DFT results

Q: What does hybrid DFT (HSE06) give for tin aluminum tantalum oxide (Sn$_2$AlTaO$_6$) (R-3)?
A: The V/N is 12 Å3/atom.

Task: estimate the DFT (r2SCAN) result for indium telluride (In$_2$Te) (P-3m1).
Answer: V/N 31 Å3/atom

Task: estimate the DFT (r2SCAN) result for intermetallic NiPtAl$_2$ (Fm-3m).
Answer: V/N 13 Å3/atom

Q: What does hybrid DFT (HSE06) give for Ge$_4$Si$_5$Sn (Imm2)?
A: The V/N is 22 Å3/atom.

Q: What does r2SCAN-L give for InGa2AlAs4 (Amm2) (-1% uniaxial strain along [100])?
A: The V/N is 24 Å3/atom.

Q: What does PET-OMat-S (machine-learned potential) give for lithium copper bromide (Li$_4$CuBr$_5$) (R3m)?
A: The V/N is 25 Å3/atom.

Task: estimate the DFT (r2SCAN) result for HMgPRa (P3m1) (-1% biaxial strain in the (0001) plane).
Answer: V/N 23 Å3/atom

Q: What does GFN1-xTB (tight binding) give for 3R-NbS$_2$ (remark: doubtful: it relaxed to a cell whose proportions differ from the given one's by over 8%)?
A: The V/N is 16 Å3/atom.

Q: What does hybrid DFT (HSE06) give for intermetallic Co$_5$NiAl$_2$ (I4/mmm)?
A: The V/N is 12 Å3/atom.

Q: What does MACE-MPA-0 (machine-learned potential) give for intermetallic Mo$_2$IrRh (P4/mmm) (+1.6% biaxial strain in the (001) plane)?
A: The V/N is 15 Å3/atom.

Q: What does PET-OMat-S (machine-learned potential) give for SbTe$_2$Y$_3$ (P-3m1)?
A: The V/N is 30 Å3/atom.

Task: estimate the r2SCAN+D3(BJ) result for cesium lithium osmium oxide (CsLiOsO$_4$) (I-4).
Answer: V/N 21 Å3/atom

Task: estimate the MACE-MPA-0 (machine-learned potential) result for intermetallic Ti$_3$Mo$_2$ (R-3m) (+2% biaxial strain in the (0001) plane).
Answer: V/N 17 Å3/atom

Task: estimate the ωB97X result for Cs2BaSrCl6 (P4/m).
Answer: V/N 38 Å3/atom

Task: estimate the hybrid DFT (HSE06) result for O$_4$SiSn (I-4).
Answer: V/N 18 Å3/atom

Q: What does DFT (LDA) give for RbMgAsBr6 (P312)?
A: The V/N is 33 Å3/atom.